DFT results

Within v2-sregTM, a neutral Au vacancy defect in AuRuZn2 [P4/mmm] (32 atoms/cell) is found to have an electronic density of states near the Fermi level (within about 0.4 eV) of 0.440 states/eV per atom.
Zr-site Hf in B4VZr [P6/mmm] (site fraction 1/4) was studied in PBEsol, where its electronic density of states near the Fermi level (within about 0.4 eV) equals 0.332 states/eV per atom.
Within BEEF-vdW, vanadium-site Fe in B2 RuV [Pm-3m] (x_Fe = 12.5%) is found to have an electronic density of states near the Fermi level (within about 0.4 eV) of 1.438 states/eV per atom, a spin polarization near EF of -7.27 %, a net μ_spin per cell of 4.229 μ_B and a maximum spin magnetic moment on a single atom of 2.985 μ_B.
A neutral Pd vacancy defect in GePdPt2 [Fmmm] (32 atoms/cell) was studied in HSE06, where its electronic density of states near the Fermi level (within about 0.4 eV) equals 0.252 states/eV per atom.
Within PBEsol, the (10-11) surface of platinum (Pt) [P63/mmc] (8.6 Å thick film) is found to have an electronic density of states near the Fermi level (within about 0.4 eV) of 1.373 states/eV per atom.
Ti2PdAl8 [P4/mmm] was studied in r2SCAN-L, where its electronic density of states near the Fermi level (within about 0.4 eV) equals 0.479 states/eV per atom.
Within r2SCAN+SOC, Hf-site Zr (site 2 of 3) in C2Hf3N5Ti4 [R3m] (x_Zr = 16.7%) is found to have an electronic density of states near the Fermi level (within about 0.4 eV) of 0.330 states/eV per atom.
A neutral Y vacancy defect (next to 1 In and 5 Se) in InSe4Y5 [I4/m] (30 atoms/cell) was studied in PBEsol, where its electronic density of states near the Fermi level (within about 0.4 eV) equals 0.340 states/eV per atom.
Within HSE06, Al-site Ge (4-fold site) in Ag4Al3La2Zn [C222] (site fraction 1/9) is found to have an electronic density of states near the Fermi level (within about 0.4 eV) of 0.511 states/eV per atom.
Fe-site Pd in L12 triiron aluminide (x_Pd = 16.7%) was studied in rSCAN, where its electronic density of states near the Fermi level (within about 0.4 eV) equals 0.528 states/eV per atom, its spin polarization near EF equals -50.14 %, its net μ_spin per cell equals 12.41 μ_B and its maximum spin magnetic moment on a single atom equals 2.671 μ_B.
Within WC, Ge substituting for C (site 1 of 2) in ZrTa4C3 [P63/mmc] (5.56% Ge) is found to have an electronic density of states near the Fermi level (within about 0.4 eV) of 0.527 states/eV per atom.
Within rVV10, CuNiSn6 [R-3] is found to have an electronic density of states near the Fermi level (within about 0.4 eV) of 0.457 states/eV per atom.
Within PBEsol, Ba-site Sr in Ba2SiSnZn2 [P-6m2] (site fraction 1/8) is found to have an electronic density of states near the Fermi level (within about 0.4 eV) of 0.396 states/eV per atom.
FeZnZr2 [Cmmm] was studied in r2SCAN, where its electronic density of states near the Fermi level (within about 0.4 eV) equals 0.693 states/eV per atom, its spin polarization near EF equals -0.90 % and its maximum spin magnetic moment on a single atom equals 1.817 μ_B.
Within r2SCAN+D3(BJ)-ATM, Al11Cu6GaIr6 [Cm] (distant dopant pair) is found to have an electronic density of states near the Fermi level (within about 0.4 eV) of 0.089 states/eV per atom.
Cu-site Mn in CuRh2Si [Fm-3m] (site fraction 1/8) was studied in PBEsol, where its electronic density of states near the Fermi level (within about 0.4 eV) equals 0.425 states/eV per atom, its spin polarization near EF equals 6.89 %, its net μ_spin per cell equals 4.613 μ_B and its maximum spin magnetic moment on a single atom equals 3.516 μ_B.